Formula & Case & Method & Remark & Initial-state O 1s core-level binding energy shift relative to the O average in the defect-free film [eV] & Initial-state O 1s core-level shift (CLS) from the same atom's binding energy in the pristine structure [eV] \\
\hline
InGaZnO4 (amorphous) & O atom (bonded to 2 In and 2 Ga; 3.61 Å from the defect) at an O vacancy with one H 3.5 Å away (charge -1; as H on metal; the missing O was bonded to 3 In and 1 Ga; the metals nearest to the vacant site are In at 1.6 Å, In at 1.8 Å, In at 2.2 Å, Zn at 3.5 Å and Ga at 3.6 Å) & DFT (r2SCAN) & not checked against measurements; a learned potential made the glass; metals trap two of the electrons, and in HSE06 such forms are almost never as stable as charge +1; without the cell's charged background, about 0.2 eV higher per unit of positive charge; with the core hole its sign may differ & -0.07 & -0.26 \\